Simulation summary

formula	case	functional	remark	¹⁷O quadrupolar coupling constant C_Q [MHz]
amorphous InGaZnO₄ generated with a cooling rate of 270 K/ps	O atom (bonded to 1 In and 2 Ga; 3.45 Å from the defect) at an O vacancy (charge 0; the missing O was bonded to 1 In, 1 Ga and 2 Zn; nearest metals Ga at 1.7 Å, In at 1.8 Å, Zn at 2.5 Å, Zn at 2.6 Å and Ga at 3.4 Å)	HSE06 on r2SCAN geometries	such values missed their lab check; a learned potential made the glass	5.17